compound; symmetry; theory; mixing enthalpy with respect to P2/m Cs2AcLaS4 and P2/m Cs2AcLaSe4 [meV per atom]
Cs2AcLaSe2S2; P2/m, no. 10; rev-vdW-DF2; 13.58